Crystal, Space group, System, Functional, Remark, Result
"peroxide O-O dimer (self-trapped holes, defect charge +2) in amorphous In-Ga-O (3:1 In:Ga)", -, "on atoms within a few Å of an O site at the top of the valence band, originally bonded to Ga at 1.82 Å, In at 2.06 Å, In at 2.10 Å", DD-PBE0, "a learned potential made the glass; not checked against measurements, and a related check on crystals missed; a single hole may be bound too weakly; one site in one model; includes a lasting rearrangement of the glass", effective correlation energy U -0.92 eV
"Al,Ta-codoped polar orthorhombic HfO2 (Pca2₁) with 12.5% Al and 12.5% Ta on the cation sites", -, "stress-free, one quasi-random Hf24Al4Ta4O64 cell", LDA, not checked against measurements, mean optical permittivity 5.14
the reaction MoO2Br2* → MoO2Br* + Br* on Mo(111), -, -, harmonic transition-state theory on r2SCAN+rVV10//rev-vdW-DF2, "the same calculation in rev-vdW-DF2 missed its lab check on barriers; the barrier may be too low, as DFT didn't follow the whole path; it probably has a faster way to split", "log10 of the forward rate constant in s⁻¹ (200 °C) 11.6; log10 of the forward rate constant in s⁻¹ (300 °C) 11.7; log10 of the forward rate constant in s⁻¹ (400 °C) 11.8; log10 of the backward rate constant in s⁻¹ (300 °C, per site at unit coverages) 5.5; log10 of the reaction probability per collision from the gas (300 °C) 0.0"
wurtzite AlN with In on 33.3% of the cation sites, -, "(0001) film at +3% biaxial strain, one quasi-random Al32In16N48 cell", r2SCAN+rVV10, -, effective coordination number of Al 4.0; mean bond length of Al 1.935 Å; effective coordination number of In 4.0; mean bond length of In 2.158 Å; effective coordination number of N 3.7; mean bond length of N 1.979 Å
anatase TiO2 with 1 Hf for Ti in 8 formula units, -, "stress-free, space group P-42m, the ideal anatase cell's axes a ≤ b, single domain at 0 K and fixed strain", PBEsol, the same calculation in r2SCAN+rVV10 missed its lab check, permittivity between fields of ±1 MV/cm (along b) 76.4; polarization induced by 1 MV/cm (along b) 6.67 μC/cm²; energy density stored at 1 MV/cm (along b) 3.15 J/cm³
isolated Mn⁰–Y⁰ atom pair, -, "lowest electronic state found, relative to the separate atoms", scalar-relativistic MP2, "not checked against measurements; less sure, as one determinant describes the pair poorly; far from CCSD(T), as second order isn't enough", interaction energy (1.6 Å apart) -0.705 eV; interaction energy (1.8 Å apart) -0.433 eV
bare Ru(0001) surface, -, "F atom (in F5W; bonded to W, and to Ru of the surface; F-W 2.04 Å, F-surface Ru 2.27 Å; one of 2 alike) of the adsorbed product of the step WF6 → WF5* + F*, coverage 0.99 per nm²", r2SCAN+rVV10, the product may have lower forms, height above the adsorbate-free surface's top heavy atom 2.2 Å
HfPdGe, "P21/m, #11", "r2SCAN structure, axes b < a < c", r2SCAN with spin–orbit coupling + Boltzmann transport with a constant mean free path, the same calculation in r2SCAN missed its lab check; so anisotropic that a polycrystal's value can lie far from the mean, apparent carrier density from the size of the mean Hall coefficient at 295 K 0.642 ×10²² cm⁻³; Hall mobility at 295 K per nm of mean free path 1.83 cm²/(V s)
isolated Na⁰–Ta⁰ atom pair, -, "lowest electronic state found, spin-unrestricted", scalar-relativistic r2SCAN, -, expectation value of S² (0.6 Å apart) 2.01; expectation value of S² (0.7 Å apart) 0.00; expectation value of S² (0.8 Å apart) 0.00; expectation value of S² (0.9 Å apart) 0.00; expectation value of S² (1 Å apart) 0.00; expectation value of S² (1.1 Å apart) 0.00
amorphous SiO2 with an areal OH density of 4.1 groups/nm², -, "reaction O-H* + SiH3(NSi2H6) → O-SiH2(NSi2H6)* + H2 (first ligand exchange), 1.45 nm² cell", r2SCAN+rVV10, one patch of a glass that a learned potential made, zero-point correction to the activation barrier (from the adsorbed state) -0.14 eV; zero-point correction to the transition-state energy (relative to the separated reactants) -0.09 eV; zero-point correction to the adsorption energy before reaction 0.05 eV; zero-point correction to the reaction energy (from the separated reactants to the separated products) -0.17 eV
Ca-doped antipolar orthorhombic Pbca Hf0.5Zr0.5O2 with 3.12% Ca on the cation sites and 1.56% charge-compensating O vacancies on the O sites, -, "clamped to the polar phase's (111) plane at -3% biaxial strain, in its own lowest orientation, one quasi-random Zr16Hf15CaO63 cell", HSE06 on r2SCAN+rVV10 geometries, not checked against measurements, highest filled level relative to the polar Pca21 film's (aligned at the anions) -0.14 eV; lowest empty level relative to the polar Pca21 film's (aligned at the anions) 0.13 eV
amorphous InGaZnO4 of low density (5.24 g/cm³), -, "O atom (bonded to 1 In, 1 Ga and 2 Zn; 3.19 Å from the defect) at an O vacancy (charge +2; the missing O was bonded to 1 In, 1 Ga and 1 Zn; nearest metals In at 2.5 Å, Zn at 2.7 Å, Ga at 2.8 Å, Zn at 3.0 Å and In at 3.1 Å)", r2SCAN, "such values missed their lab check; a learned potential made the glass; the sign means little, as η is near 1", quadrupole coupling C_Q of ¹⁷O 1.62 MHz; field-gradient asymmetry η 0.91
the reaction Al(CH3)3* + TiCl4* → Al(CH3)3Cl* + TiCl3* on Al-terminated γ-TiAl(110), -, -, r2SCAN+rVV10//rev-vdW-DF2, this method puts whole depositions too far uphill; the energy of spin polarization is rev-vdW-DF2's; the slab's lower magnetic state isn't used, reaction energy (each species adsorbed separately) 0.87 eV
Si, -, "Tl at a substitutional site, charge 0, spin 1/2, about C3v symmetry", DD-PBE0 on HSE06 geometries, probably depends on the cell's size, net spin on all the Si atoms 0.92 electrons; net spin on all the Tl atoms 0.08 electrons
"amorphous HfO2 with 6.7 OH per nm², after replacing 6.7 OH per nm² by F", -, 1.20 nm² cell, HSE06//r2SCAN+rVV10, "a rebuilt layer, which a real surface needn't reach; one patch of a glass that a learned potential made", highest occupied level of the slab's upper half (relative to vacuum) -8.41 eV; lowest unoccupied level of the slab's upper half (relative to vacuum) -2.82 eV
"Hf-doped InGaZnO4 (R3m, 6.25% of In sites, 7.7×10²⁰ cm⁻³)", -, "crystal with Ga and Zn in separate layers, periodic array of neutral dopants, at the undoped r2SCAN lattice, site symmetry 3m, no spin-orbit coupling", TASK on r2SCAN geometries, "the same calculation in HSE06 missed its lab check; another form is close in energy, and other methods may prefer it", computed change in the band gap (undoped host with as many electrons in jellium) -0.023 eV; rise of the absorption edge (undoped host with as many electrons in jellium) 0.906 eV; optical effective mass (undoped host with as many electrons in jellium) 0.399 m_e; unscreened plasma energy (undoped host with as many electrons in jellium) 1.63 eV